{"formula": "initial intermediate of Si-N bond cleavage by H₂O in the silicon nitride cluster SiF3-NHSiH3 in water", "case": "4 further explicit waters, in pure water, associative path; at this point: adduct", "xc": "ωB97M-V/SMD//B3LYP-D4", "Si-N Wiberg bond order (bond to the leaving group)": 0.76, "intrinsic atomic orbital charge on the central Si [e]": 1.98, "intrinsic atomic orbital charge on the leaving N [e]": -1.19, "Si-O Wiberg bond order (new bond)": 0.55}
{"formula": "first transition state in the aqueous cleavage of the Si-N bond of Si(OH)3-NHSi(OH)3 (a cluster model of silicon nitride) by HO2⁻ (keeping its O-O bond)", "case": "3 further explicit waters, etchant at 1 mol/L, associative path; at this point: Si-O forms", "xc": "ωB97M-V/SMD//B3LYP-D4", "Si-N Wiberg bond order (bond to the leaving group)": 0.76, "intrinsic atomic orbital charge on the central Si [e]": 1.87, "intrinsic atomic orbital charge on the leaving N [e]": -1.22, "Si-O Wiberg bond order (forming bond)": 0.13}